Calculated properties

Task: estimate the MS-B86bl result for tetragonal BaMn2As2O (space group #123) (FM configuration).
Answer: density of states within about 0.4 eV of the Fermi level 0.468 states/eV per atom, spin polarisation near the Fermi level -15.30 % and largest spin moment on one atom 3.467 μB

Task: estimate the r²SCAN result for monoclinic Pd6MnNiS8 (space group #10) (-0.5% uniaxial strain parallel to [100]).
Answer: density of states within about 0.4 eV of the Fermi level 0.258 states/eV per atom, spin polarisation near the Fermi level 4.12 %, largest spin moment on one atom 3.991 μB, energy relative to the unstrained cell 0.125 meV/atom and uniaxial stress, positive in tension -0.484 GPa

Task: estimate the HSE result for rhombohedral Ta3WCo8 (space group #160) (non-spin-polarized).
Answer: density of states within about 0.4 eV of the Fermi level 0.726 states/eV per atom

Q: What does GGA-PBEsol give for cubic Mg4Ti4FeRu3Ni4 (space group #215)?
A: The density of states within about 0.4 eV of the Fermi level is 0.493 states/eV per atom.

Task: estimate the LDA result for trigonal TiNb3Se8 (space group #164).
Answer: density of states within about 0.4 eV of the Fermi level 0.519 states/eV per atom

Q: What does HSE give for monoclinic Al2Ga2N2PAs (space group #6)?
A: The density of states within about 0.4 eV of the Fermi level is 0.043 states/eV per atom.

Task: estimate the GGA-PBEsol result for Pd3InSn2 (space group P6/mmm) (P6/mmm order with 30% unlike pairs).
Answer: density of states within about 0.4 eV of the Fermi level 0.467 states/eV per atom

Task: estimate the HSE result for hexagonal ScAuAl (space group #190) ((10-10) plane strained biaxially by -1.6%).
Answer: density of states within about 0.4 eV of the Fermi level 0.307 states/eV per atom and mean in-plane stress, positive in tension -2.546 GPa

Q: What does GGA-PBEsol give for rhombohedral Ta3In2Se6 (space group #155)?
A: The density of states within about 0.4 eV of the Fermi level is 0.329 states/eV per atom.

Task: estimate the GGA-PBEsol result for orthorhombic Hf7SiC2N2 (space group #25).
Answer: density of states within about 0.4 eV of the Fermi level 0.484 states/eV per atom

Task: estimate the PBEsol+SOC result for hexagonal Mn2Co3Si (space group #194) (lattice fixed to that of Ti2Co3Si).
Answer: density of states within about 0.4 eV of the Fermi level 1.143 states/eV per atom, largest spin moment on one atom 3.316 μB and largest orbital moment on one atom, in size 0.066 μB

Q: What does GGA-PBEsol give for cubic Rb2MnFeC6N6 (space group #225) (+1% uniaxial strain parallel to [111])?
A: The density of states within about 0.4 eV of the Fermi level is 0.265 states/eV per atom, the spin polarisation near the Fermi level is -91.15 %, the largest spin moment on one atom is 0.802 μB, the energy relative to the unstrained cell is 0.059 meV/atom and the uniaxial stress, positive in tension is 0.121 GPa.

Q: What does r²SCAN give for orthorhombic VMo3B4 (space group #36) (Cmc21 atomic arrangement with 50% mixed pairs)?
A: The density of states within about 0.4 eV of the Fermi level is 0.493 states/eV per atom and the energy relative to the Pm order is 4.117 meV/atom.

Q: What does GGA-PBEsol give for cubic Mn4Co8ZnIn3 (space group #221) ((110) plane strained biaxially by +0.5%)?
A: The density of states within about 0.4 eV of the Fermi level is 1.028 states/eV per atom, the spin polarisation near the Fermi level is 23.09 %, the largest spin moment on one atom is 3.193 μB, the energy relative to the unstrained cell is 0.701 meV/atom and the mean in-plane stress, positive in tension is 1.723 GPa.

Q: What does GGA-PBEsol give for Ta6Ni7 (space group R-3m)?
A: The density of states within about 0.4 eV of the Fermi level is 1.002 states/eV per atom, the shear modulus (Hill average) is 109.1 GPa, the Young's modulus (Hill average) is 283.9 GPa, the elastic constant C11 is 400.8 GPa, the elastic constant C12 is 172.4 GPa and the elastic constant C13 is 144.0 GPa.

Q: What does PBEsol+SOC give for tetragonal holmium monoselenide (space group #139) (+3% strain along the [100] axis, no transverse cell relaxation)?
A: The density of states within about 0.4 eV of the Fermi level is 2.396 states/eV per atom, the largest spin moment on one atom is 3.254 μB and the largest orbital moment on one atom, in size is 3.949 μB.

Task: estimate the vdW-DF3-opt1 result for orthorhombic ZrMoSi (space group #62) ((001) plane strained biaxially by +0.75%).
Answer: density of states within about 0.4 eV of the Fermi level 0.488 states/eV per atom

Q: What does GGA-PBEsol give for Zr3PdNi3P4 (space group Pm) (on the lattice of Zr3PdNi3As4)?
A: The density of states within about 0.4 eV of the Fermi level is 0.396 states/eV per atom.

Q: What does LDA give for tetragonal Ca2Cu2BiSb (space group #115)?
A: The density of states within about 0.4 eV of the Fermi level is 0.063 states/eV per atom, the shear modulus (Hill average) is 42.52 GPa, the Young's modulus (Hill average) is 105.8 GPa, the elastic constant C11 is 123.5 GPa, the elastic constant C12 is 46.27 GPa and the elastic constant C13 is 36.91 GPa.

Task: estimate the r²SCAN result for trigonal ZrTaBSn (space group #156) (lattice fixed to that of ZrTaCSn).
Answer: density of states within about 0.4 eV of the Fermi level 0.360 states/eV per atom

Q: What does GGA-PBEsol give for orthorhombic SiCoGe (space group #62)?
A: The density of states within about 0.4 eV of the Fermi level is 0.588 states/eV per atom.

Q: What does GGA-PBEsol give for orthorhombic Pt2Al (space group #51) ((100) plane strained biaxially by -1%)?
A: The density of states within about 0.4 eV of the Fermi level is 0.240 states/eV per atom, the energy relative to the unstrained cell is 3.688 meV/atom and the mean in-plane stress, positive in tension is -4.108 GPa.

Q: What does r²SCAN+rVV10 give for monoclinic CoCu6Al7 (space group #10)?
A: The density of states within about 0.4 eV of the Fermi level is 0.235 states/eV per atom.

Task: estimate the GGA-PBEsol result for monoclinic BiSb3S6 (space group #15) (remark: doubtful: the cells may differ in a second way, such as a distortion that only some of them made, so their differences needn't come from the stated change).
Answer: density of states within about 0.4 eV of the Fermi level 0.335 states/eV per atom